Compound	Space group	Theory	Result
LuFeNiH6	F-43m	r²SCAN	largest atomic moment 0.95 μB; magnetisation 0.00 T; lead of parallel spins over the best other order -43 meV per magnetic atom
tetragonal vanadium dihydride (VH₂)	I4/mmm	r²SCAN+rVV10	largest atomic moment 1.29 μB; magnetisation 0.00 T; size of the spin polarisation at Fermi level 0.0 %; lead of parallel spins over the best other order -125 meV per magnetic atom